MgAlGaSnAs4 (space group #82)
functional: HSE06
Voigt–Reuss–Hill shear modulus: 33.84 GPa
polycrystalline Young's modulus (Hill): 86.32 GPa
mixing enthalpy with respect to I-42m MgGa2SnAs4 and I-42m MgAl2SnAs4: 1.064 meV/atom
Hill-averaged Poisson ratio: 0.275
polycrystalline longitudinal sound velocity: 4.938 km s⁻¹
polycrystalline shear wave velocity: 2.750 km s⁻¹

InGa3BNP4 (space group #8)
functional: PET-MAD-S 1.6 (machine-learned potential)
bulk modulus K: 97 GPa

Zr2NiGeSi (space group #12)
functional: AM05
density of states N(E) averaged over approximately E_F ± 0.4 eV: 0.552 states/eV per atom

RbIrTe2 (space group #166), (11-20) slab, thickness t = 10.3 Å
functional: PBEsol
ionization potential: 3.35 eV

bixbyite In2O3 (space group Ia-3)
functional: SevenNet-0 (machine-learned potential)
E_form: -1.63 eV atom⁻¹
experiment: formation enthalpy = -930.9 kJ/mol (298 K)

WMoS2Te2 (space group #164)
functional: HSE06
theoretical energy gap between occupied and unoccupied states: 0.000 eV

Sr4CaO5 (space group #87), (001) slab, thickness t = 10.1 Å
functional: SCAN+rVV10
theoretical direct band gap: 2.897 eV

NaMoF6 (space group Fm-3m)
functional: r2SCAN+rVV10
density of states N(E) averaged over approximately E_F ± 0.2 eV: 0.978 states/eV per atom
spin polarization near the Fermi level: 100 %
maximum local spin moment: 0.645 Bohr magnetons